DFT results

* LiAlSnPbO6 (space group R3): mBEEF conduction-band effective mass 0.33 m₀
* trigonal Li2ReI6 (space group P-31m): r²SCAN (remark: not the ground state; doubtful) conduction-band effective mass 1.12 m₀
* monoclinic MgTiS3 (space group C2/c), in the MgSiS3 lattice: r²SCAN conduction-band effective mass 2.05 m₀
* orthorhombic InGa2Sc3N6 (space group Amm2), +1% (001) biaxial strain: r²SCAN conduction-band effective mass 0.12 m₀